{"formula": "AlSb", "sg": "F-43m", "case": "Si on Al's site, charge -1, Si relaxed off the site, like an interstitial beside a vacancy, no free-carrier scattering, 1e20 defects/cm³", "xc": "r²SCAN + T-matrix and Boltzmann transport", "remark": "this method missed its lab check on dopants that give free carriers; the defect's scattering is probably a little low", "lattice thermal conductivity at 200 K [W/(m K)]": 19.5, "lattice thermal conductivity at 400 K [W/(m K)]": 12.5, "lattice thermal conductivity at 600 K [W/(m K)]": 9.55}
{"formula": "4H-SiC", "case": "Si-site Ru, 4H polytype, Si(h) site, q = +1, 1 unpaired electron, no phonon-carrier scattering, defect concentration 1×10²⁰ cm⁻³, directionally averaged", "xc": "HSE06 (partly with r²SCAN force constants) + T-matrix and Boltzmann transport", "remark": "the same calculation in r2SCAN missed its lab check on dopants that give free carriers; the defect's scattering is probably a little low; leaves out scattering by the defect's spin or reorientation; rough, as its electronic state depends on the k-points; the force constants are rough", "lattice thermal conductivity at 200 K [W/(m K)]": 269, "lattice thermal conductivity at 400 K [W/(m K)]": 132, "lattice thermal conductivity at 600 K [W/(m K)]": 92.0}
{"formula": "diamond-cubic Ge", "sg": "Fd-3m", "case": "Ni on Ge's site, neutral, 1e20 defects/cm³", "xc": "r²SCAN + T-matrix and Boltzmann transport", "remark": "this method missed its lab check; rough, as its electronic state depends on the k-points", "lattice thermal conductivity at 200 K [W/(m K)]": 25.6, "lattice thermal conductivity at 400 K [W/(m K)]": 17.3, "lattice thermal conductivity at 600 K [W/(m K)]": 13.2}
{"formula": "ZnTe", "sg": "F-43m", "case": "P on Te's site, charge -1, no free-carrier scattering, 1e20 defects/cm³", "xc": "PBEsol (partly with r²SCAN force constants) + T-matrix and Boltzmann transport", "remark": "the same calculation in r2SCAN missed its lab check on dopants that give free carriers; the defect's scattering is probably a little low", "lattice thermal conductivity at 200 K [W/(m K)]": 24.6, "lattice thermal conductivity at 400 K [W/(m K)]": 12.3, "lattice thermal conductivity at 600 K [W/(m K)]": 7.58}